Computed values

1. AgAl in I4mm, #107, neutral Ag vacancy (site 2 of 4), 24-atom simulation cell, Al-rich chemical potentials: DFT (PBEsol) formation enthalpy 0.8 eV
2. PdCr2Te4 in I4_1/amd, #141, neutral antisite Te on the Cr sublattice, 28-atom cell, μ_i = μ_i(pure element): PET-OMat-S (machine-learned potential) formation enthalpy 1.0 eV
3. CdI2, neutral Cd vacancy in a sheet, 36-atom cell, I-rich: mBEEF (remark: doubtful: it includes the strain energy of another functional's geometry) formation enthalpy 1.6 eV
4. Sc3Zn9Al2 in C2/m, #12, neutral Zn vacancy (5-fold site), 28-atom cell, μ_i = μ_i(pure element): vdW-DF2 (remark: doubtful: it includes the strain energy of another functional's geometry) formation enthalpy 0.6 eV
5. Ba5Al5P in P-6m2, #187, neutral P vacancy, 44-atom cell, μ_i = μ_i(pure element): DFT (PBEsol) formation enthalpy 2.4 eV
6. ordered Ba0.5Ca0.5Au in Fm-3m, #225, neutral antisite Ca on the Ba sublattice, 32-atom cell, μ_i = μ_i(pure element): PET-MAD-S 1.6 (machine-learned potential) formation enthalpy -0.1 eV
7. Ta6RhPt5 in Immm, neutral Ta vacancy (next to 7 Pt, 1 Rh and 4 Ta), 36-atom cell, from the pure elements: DFT (PBEsol) formation enthalpy 2.5 eV
8. Na4UO5 in I4/m, #87, neutral Na vacancy, 40-atom cell, μ_i = μ_i(pure element): SevenNet-0 (machine-learned potential) formation enthalpy 2.8 eV
9. LaNiO3 in Imma, neutral La vacancy, 40-atom cell, from the pure elements: HSE06 hybrid DFT (remark: doubtful: it includes the strain energy of another functional's geometry) formation enthalpy 12.9 eV
10. ordered Sn0.375Ge0.625 in P-4m2, #115, neutral Ge vacancy (next to 4 Ge), 32-atom simulation cell, Sn-rich chemical potentials: r2SCAN meta-GGA formation enthalpy 2.6 eV
11. TaWMo2N4 in C2, #5, neutral Mo vacancy (site 1 of 2), 24-atom cell, μ_i = μ_i(pure element): HSE06 hybrid DFT (remark: doubtful: it includes the strain energy of another functional's geometry) formation enthalpy -1.8 eV
12. LiTi3O6 in R3, #146, neutral Ti vacancy (site 2 of 3), 40-atom cell, μ_i = μ_i(pure element): DFT (PBEsol) formation enthalpy 2.9 eV
13. ordered Cd0.875Hg0.125S0.75Te0.25 in P3m1, #156, neutral Cd self-interstitial, 48-atom cell, μ_i = μ_i(pure element): r2SCAN meta-GGA formation enthalpy 1.7 eV
14. Pt9InSn2 in P4/mmm, #123, neutral antisite Pt on the Sn sublattice, 24-atom cell, μ_i = μ_i(pure element): DFT (PBEsol) formation enthalpy 2.3 eV
15. Au5Cu3Sn8 in P3m1, #156, neutral N at an interstitial site, 48-atom cell, μ_i = μ_i(pure element): rev-vdW-DF2 (remark: doubtful: it includes the strain energy of another functional's geometry) formation enthalpy 2.5 eV
16. Sc2ZrGaN in P4/mmm, #123, neutral Sc vacancy, 30-atom cell, μ_i = μ_i(pure element): r2SCAN meta-GGA formation enthalpy 1.7 eV
17. Ba8Bi5Te in I-4, #82, neutral C at an interstitial site, 28-atom cell, μ_i = μ_i(pure element): DFT (PBEsol) formation enthalpy 3.2 eV
18. ZrTa2Al4 in I4/mmm, #139, neutral Ta vacancy, 28-atom cell, μ_i = μ_i(pure element): BLYP (remark: doubtful: it includes the strain energy of another functional's geometry) formation enthalpy 1.6 eV
19. Ca3ZnO4 in Pmn21, neutral Zn-on-Ca antisite (site 1 of 2), 32-atom cell, from the pure elements: HSE06 hybrid DFT formation enthalpy 3.2 eV
20. ordered IrGa0.75Al0.25 in P4/mmm, #123, neutral antisite Al on the Ga sublattice (site 1 of 2), 32-atom cell, μ_i = μ_i(pure element): r2SCAN meta-GGA formation enthalpy -1.1 eV
21. FePd7 in Fm-3m, #225, neutral Pd vacancy (next to 2 Fe and 10 Pd), 32-atom simulation cell, Fe-rich chemical potentials: HSE06 hybrid DFT (remark: doubtful: it includes the strain energy of another functional's geometry) formation enthalpy 1.2 eV
22. CaMg11Pd in P-1, #2, neutral Mg vacancy (next to 2 Ca, 9 Mg and 1 Pd), 26-atom cell, μ_i = μ_i(pure element): MACE-MPA-0 (machine-learned potential) formation enthalpy 0.8 eV
23. ordered In0.375Ga0.625As in Fmm2, #42, neutral In vacancy (site 1 of 2), 32-atom cell, μ_i = μ_i(pure element): r²SCAN+D3(BJ)-ATM+SOC (remark: doubtful: it includes the strain energy of another functional's geometry) formation enthalpy 3.6 eV
24. ZrPd14Au in P4/mmm, #123, neutral Pd vacancy (site 2 of 5), 32-atom cell, μ_i = μ_i(pure element): HSE06 hybrid DFT (remark: doubtful: it includes the strain energy of another functional's geometry) formation enthalpy 1.1 eV
25. In5Ga2P3Sb4 in Cm, neutral P vacancy (site 2 of 3), 42-atom cell, from the pure elements: DFT-LDA (remark: doubtful: it includes the strain energy of another functional's geometry) formation enthalpy 2.0 eV
26. NbWCrMn in F-43m, #216, neutral W vacancy, 32-atom cell, μ_i = μ_i(pure element): SOGGA formation enthalpy 4.1 eV
27. Ga6AlAs6Sb in R3m, #160, neutral antisite As on the Ga sublattice (site 3 of 6), 42-atom cell, μ_i = μ_i(pure element): SevenNet-0 (machine-learned potential) formation enthalpy 1.3 eV
28. LaRh2GaGe in I4mm, #107, neutral antisite Ga on the Ge sublattice, 25-atom cell, μ_i = μ_i(pure element): HSE06 hybrid DFT (remark: doubtful: it includes the strain energy of another functional's geometry) formation enthalpy 0.3 eV
29. LaIr2Zn2B in P4/mmm, #123, neutral La vacancy, 24-atom cell, μ_i = μ_i(pure element): HSE06 hybrid DFT (remark: doubtful: it includes the strain energy of another functional's geometry) formation enthalpy 3.8 eV
30. Cd2Zn6S5Se3 in P3m1, neutral S-on-Se antisite (next to 4 Cd), 48-atom cell, from the pure elements: r2SCAN meta-GGA formation enthalpy -0.3 eV
31. Mg12PtIn3 in P4/mmm, #123, neutral In vacancy (site 1 of 2), 32-atom cell, μ_i = μ_i(pure element): r2SCAN meta-GGA formation enthalpy 1.5 eV
32. CaPtP in P-3m1, neutral P vacancy, 54-atom cell, from the pure elements: r2SCAN meta-GGA (remark: doubtful) formation enthalpy 3.2 eV